First-principles data

amorphous oxide with a metal composition of In:Ga:Zn = 1:4:1, O atom (neighbours Ga at 1.82 Å (which has 4 O), Ga at 1.87 Å (4 O), Ga at 2.19 Å (5 O); 2.62 Å from the defect) at an O vacancy (charge +2; the missing O was bonded to 2 Ga and 1 Zn; nearest metals Ga at 1.6 Å, Ga at 2.4 Å, Zn at 2.7 Å, Ga at 3.0 Å and Ga at 3.5 Å), 1 eV broadening, energy scale calibrated to ZnO's measured peak
functional: r2SCAN with a full core hole
remark: not checked against measurements; a learned potential made the glass; includes a lasting rearrangement of the glass
absolute height of the 1st of 3 peaks in the oxygen K-edge absorption spectrum: 1.12 Mb
O K-edge XANES peak height (absolute cross section, 2nd of 3 peaks): 0.99 Mb
O K-edge XANES peak cross-section (peak 3 of 3): 0.64 Mb

amorphous InGaZnO4 (cooled at 3 K/ps), O atom (neighbours Ga at 1.87 Å (which has 4 O), Zn at 1.99 Å (5 O), In at 2.22 Å (6 O), In at 2.29 Å (6 O)), defect-free, quenched sample 8, 1 eV broadening, energy scale calibrated to ZnO's measured peak
functional: r2SCAN with half a core hole
remark: not checked against measurements; a learned potential made the glass
absolute height of the 1st of 2 peaks in the oxygen K-edge absorption spectrum: 1.36 Mb
O K-edge XANES peak height (absolute cross section, 2nd of 2 peaks): 0.50 Mb

amorphous In-Ga-Zn oxide (In:Ga:Zn = 2:1:3), O atom (of a hydroxyl; neighbours Zn at 2.06 Å (which has 4 O), In at 2.08 Å (5 O), Zn at 2.14 Å (5 O); H at 1.037 Å; 1.04 Å from the defect) at interstitial H (charge +1; as a hydroxyl; nearest metals In at 2.4 Å, Zn at 2.4 Å, Zn at 2.5 Å, Zn at 2.6 Å and Zn at 2.7 Å), 1 eV broadening, energy scale calibrated to ZnO's measured peak
functional: r2SCAN with a full core hole
remark: not checked against measurements; a learned potential made the glass
absolute height of the 1st of 2 peaks in the oxygen K-edge absorption spectrum: 1.13 Mb
O K-edge XANES peak height (absolute cross section, 2nd of 2 peaks): 1.30 Mb

amorphous In-Zn mixed oxide with a molar In-to-Zn ratio of 5:1, O atom (neighbours In at 2.19 Å (which has 5 O), In at 2.21 Å (5 O), In at 2.23 Å (6 O), In at 2.34 Å (5 O)), defect-free, quenched sample 4, 1 eV broadening, energy scale calibrated to ZnO's measured peak
functional: r2SCAN with a full core hole
remark: not checked against measurements; a learned potential made the glass
absolute height of the 1st of 2 peaks in the oxygen K-edge absorption spectrum: 1.12 Mb
O K-edge XANES peak height (absolute cross section, 2nd of 2 peaks): 0.87 Mb

amorphous In-Zn oxide (In:Zn = 2:1), O atom (neighbours Zn at 2.01 Å (which has 4 O), In at 2.11 Å (5 O), In at 2.20 Å (5 O), In at 2.32 Å (4 O); 3.29 Å from the defect) at an O vacancy (charge 0; the missing O was bonded to 3 In; nearest metals In at 1.4 Å, In at 2.1 Å, In at 2.4 Å, In at 3.3 Å and In at 3.3 Å), 1 eV broadening, energy scale calibrated to ZnO's measured peak
functional: r2SCAN with a full core hole
remark: not checked against measurements; a learned potential made the glass
absolute height of the 1st of 2 peaks in the oxygen K-edge absorption spectrum: 0.87 Mb
O K-edge XANES peak height (absolute cross section, 2nd of 2 peaks): 1.06 Mb

amorphous In-Ga mixed oxide with a molar In-to-Ga ratio of 1:1, O atom (neighbours Ga at 1.85 Å (which has 5 O), Ga at 2.02 Å (5 O), In at 2.19 Å (6 O), In at 2.31 Å (6 O)), defect-free, quenched sample 8, 1 eV broadening, energy scale calibrated to ZnO's measured peak
functional: LAK with a full core hole on r2SCAN geometries
remark: not checked against measurements; a learned potential made the glass
absolute height of the 1st of 2 peaks in the oxygen K-edge absorption spectrum: 1.14 Mb
O K-edge XANES peak height (absolute cross section, 2nd of 2 peaks): 0.34 Mb

amorphous In-Ga mixed oxide with a molar In-to-Ga ratio of 1:2, O atom (neighbours Ga at 1.80 Å (which has 5 O), Ga at 1.89 Å (6 O), In at 2.14 Å (6 O)), defect-free, quenched sample 2, 1 eV broadening, energy scale calibrated to ZnO's measured peak
functional: r2SCAN with a full core hole
remark: not checked against measurements; a learned potential made the glass
absolute height of the 1st of 3 peaks in the oxygen K-edge absorption spectrum: 1.12 Mb
O K-edge XANES peak height (absolute cross section, 2nd of 3 peaks): 0.76 Mb
O K-edge XANES peak cross-section (peak 3 of 3): 0.82 Mb

amorphous Ga-Zn mixed oxide with a molar Ga-to-Zn ratio of 5:1, O atom (neighbours Ga at 1.89 Å (which has 3 O), Ga at 1.98 Å (5 O), Ga at 2.06 Å (5 O); 3.02 Å from the defect) at an O vacancy (charge 0; the missing O was bonded to 3 Ga and 1 Zn; nearest metals Ga at 1.4 Å, Ga at 1.8 Å, Zn at 2.6 Å, Ga at 2.8 Å and Ga at 3.5 Å), 1 eV broadening, energy scale calibrated to ZnO's measured peak
functional: r2SCAN with half a core hole
remark: not checked against measurements; a learned potential made the glass; includes a lasting rearrangement of the glass
absolute height of the 1st of 3 peaks in the oxygen K-edge absorption spectrum: 0.89 Mb
O K-edge XANES peak height (absolute cross section, 2nd of 3 peaks): 1.33 Mb
O K-edge XANES peak cross-section (peak 3 of 3): 0.42 Mb